Q: What does r²SCAN+rVV10 give for TlBiF8 (P-1)?
A: The holes' distance to the next band at their edge is 0.22 eV, the electrons' least distance to the next band, among the states near their edge is 2.98 eV and the holes' least distance to the next band, among the states near their edge is 0.12 eV.